| Compound | Method | Remark | Result |
|---|---|---|---|
| Hf32Si5.7O36.1N26.2 glass | r2SCAN+rVV10 | a learned potential made the glass | volumetric mass density 8.956 g cm⁻³; Young's modulus 152 GPa; avg. CN of cations 5.68; average bond length 2.085 Å; energy of formation ΔE_f -2.72 eV per atom |
| amorphous Ta76Si24 oxide | r2SCAN+rVV10 | a learned potential made the glass | volumetric mass density 6.187 g cm⁻³; Young's modulus 85.8 GPa; avg. CN of cations 5.15; average bond length 1.882 Å; energy of formation ΔE_f -3.00 eV per atom |
| amorphous 70.1HfO2–16.9Al2O3–13Sc2O3 (mol%) | r2SCAN+rVV10 | a learned potential made the glass | volumetric mass density 7.195 g cm⁻³; Young's modulus 160 GPa; avg. CN of cations 5.89; average bond length 2.044 Å; energy of formation ΔE_f -3.62 eV per atom |
| amorphous Ti73Nb27 oxide | DFT (r2SCAN) | a learned potential made the glass | static k value 29.0 |